According to LC-ωPBE-D3(BJ)/SMD//B3LYP-D4, Si–N bond scission in aqueous Si(CH₃)(NH₂)₂-NHSiH₃, a molecular model of SiCN, by H2O with the aid of NH₃ (3 added explicit waters, c(etchant) = 1 mol/L, along the associative path) (remark: this method missed its lab check) has a Gibbs free energy of the reactant complex relative to the separated reactants at 25 °C of 16.6 kJ mol⁻¹, a Gibbs free energy of the first intermediate (adduct) relative to the separated reactants at 25 °C of 77.0 kJ mol⁻¹, a ΔG of the second intermediate vs. separated reactants (adduct, 25 °C) of 6.8 kJ mol⁻¹, a relative free energy ΔG of the adduct INT3 at 25 °C with the separated reactants as reference of 44.2 kJ mol⁻¹, a Gibbs free energy change from the separated reactants to the fourth intermediate (an adduct) at 25 °C of 24.7 kJ mol⁻¹ and a Gibbs free energy of the product complex relative to the separated reactants at 25 °C of -25.6 kJ mol⁻¹.